## KPbSbBr6 in P-31c
r2SCAN+rVV10 results
formation enthalpy: -1.06 eV per atom

## Ca₄Pt₂In₅ in P2/m
r2SCAN results
formation enthalpy: -0.67 eV per atom

## Y₂Ni₄GaSn₃ in P4̄m2
r2SCAN results
formation enthalpy: -0.53 eV per atom

## LiRh₃Si₂ in P3̄m1
r2SCAN results
formation enthalpy: -0.87 eV per atom

## Ag₂NiCrF₇ weberite
r2SCAN+U results
formation enthalpy: -2.18 eV per atom

## Y₂Ir₇B₃ in P6/mmm
r2SCAN results
formation enthalpy: -0.66 eV per atom

## Pt₅Sn in R32
r2SCAN results
formation enthalpy: -0.19 eV per atom

## La2O2(O2) in Immm
r2SCAN results
formation enthalpy: -3.06 eV per atom

## La4CeN5 in I4
r2SCAN results
formation enthalpy: -1.56 eV per atom

## La₆Sb₃As₂Se in C2/m
r2SCAN+rVV10 results
formation enthalpy: -1.76 eV per atom

## Mn2Ni3P in R-3m
r2SCAN results
formation enthalpy: -0.46 eV per atom

## Fe₂OF₃ in Imma
r2SCAN+U results
formation enthalpy: -2.29 eV per atom

## UFe2Ni in P4/mmm
r2SCAN results
formation enthalpy: 0.01 eV per atom

## Na₂Cu(C₅O₅)₂·6H₂O in P1̄
r2SCAN+rVV10 results
formation enthalpy: -0.95 eV per atom

## BaRhBi₃ in I4mm
r2SCAN+rVV10 results
formation enthalpy: -0.52 eV per atom

## Cu₆AsSe₂ in C2/c
r2SCAN results
formation enthalpy: -0.04 eV per atom